First-principles data

reaction SiH3N(CH3)2* → N(CH3)2* + SiH3* on Co/Si-terminated CoSi(100) precovered with 3.4 N(CH3)2 per nm², slab cell with a surface area of 1.17 nm² | harmonic transition-state theory on rev-vdW-DF2 (remark: this method missed its lab check on clean surfaces' barriers; the barrier may be too high, as the path starts above the reactants' lowest state; may be too fast, as any rise to the separated fragments isn't counted) | log₁₀ of the reaction probability per gas-surface collision at 300 °C, without blocking by the layer: -9.6
amorphous gallium zinc oxide with an atomic Ga:Zn ratio of 5:1, Ga atom (bonded to 4 O at 1.82 to 1.87 Å) (the higher in coupling of 2 such), quenched, defect-free, sample ID 5 | HSE06 on r2SCAN geometries (remark: such values missed their lab check; a learned potential made the glass) | ⁷¹Ga quadrupole coupling C_Q (eQV_zz/h): 20.5 MHz
amorphous oxide with a metal composition of In:Ga:Zn = 10:1:1, In atom (bonded to 5 O; to 6 O without the defect; 2.52 Å from the defect) at an O vacancy (charge +2; the missing O was bonded to 4 In; nearest metals In at 2.1 Å, In at 2.2 Å, In at 2.5 Å, In at 2.6 Å and Zn at 3.4 Å) | DFT-r2SCAN (remark: not checked against measurements; a learned potential made the glass; without the cell's charged background, about 0.2 eV higher per unit of positive charge; with the core hole its sign may differ) | In 1s XPS binding energy shift (initial-state approximation) referenced to the mean of all In sites in the defect-free film: -0.30 eV | initial-state ΔBE(In 1s) vs. the same atom without the defect: 0.03 eV
the product complex of the gas-phase protolysis InHF2 + H2 → InH2F + HF, singlet | PBE0-D3(BJ)//ωB97X-D3(BJ) (remark: not checked against measurements) | ΔH(298 K) relative to separated reactants: -27.0 kJ mol⁻¹
AlN, Sc_Al–V_Al center, charge 0, spin 3/2, about Cs symmetry, nucleus: Al with 4 N at 1.87 to 1.89 Å, 1.87 Å from the atom with the most spin, mean of 2 alike, the higher in isotropic coupling's size of 2 such | r2SCAN on HSE06 geometries | net spin within the atom's Voronoi cell: -0.003 electrons
a 3-atom Re cluster on bare rutile TiO2(110), lowest heaped or upright form | r2SCAN+rVV10 (remark: depends on the slab's thickness) | shortest Re-Re internuclear distance in the cluster: 2.28 Å | d_min(O_surf): 2.09 Å | total Bader charge of the cluster: 1.23 e | net Hirshfeld spin moment of the cluster: 0.8 μ_B | energy to detach the cluster from the support with its shape held frozen (positive if bound): 7.69 eV
amorphous oxide with a metal composition of In:Ga:Zn = 1:3:6, O atom (bonded to 4 Zn at 1.97 to 2.07 Å), quenched, defect-free, sample ID 7 | HSE06 on r2SCAN geometries (remark: such values missed their lab check; a learned potential made the glass) | ¹⁷O quadrupolar coupling constant C_Q: 2.05 MHz
amorphous In-Ga-Zn oxide (In:Ga:Zn = 2:1:3), Zn atom (bonded to 4 O at 1.98 to 2.06 Å), defect-free, quenched sample 3 | DFT-r2SCAN (remark: such values missed their lab check; a learned potential made the glass) | zinc-67 quadrupolar coupling C_Q: -18.9 MHz | ηQ: 0.68
AlSb in F-43m, in shear on (111) along [-1-12], other stresses relaxed | DFT-r2SCAN | minimum eigenvalue of the acoustic tensor at 28% shear strain: 1.4 GPa
amorphous gallium zinc oxide with an atomic Ga:Zn ratio of 2:1, O atom (bonded to 2 Ga and 1 Zn; 3.64 Å from the defect) at interstitial H (charge -1; as a hydroxyl; nearest metals Zn at 2.3 Å, Ga at 2.4 Å, Zn at 2.9 Å, Ga at 2.9 Å and Ga at 3.1 Å) | DFT-r2SCAN (remark: such values missed their lab check; a learned potential made the glass; metals trap two of the electrons; includes a lasting rearrangement of the glass) | ¹⁷O quadrupolar coupling constant C_Q: 5.44 MHz | ηQ: 0.39
single Co adatom on Ta(110) with 0.25 ML Mo substituted into the top layer | RPBE (remark: not checked against measurements; functionals disagree on its spin; the added element's arrangement is assumed) | hopping barrier along the easiest diffusion direction: 0.633 eV
the gas-phase dissociation Cr(CO)4(OH2)⁻ → Cr(CO)4⁻ + H2O | ωB97M-V//ωB97X-D3(BJ) (remark: not checked against measurements) | ΔE of dissociation at 0 K: 0.46 eV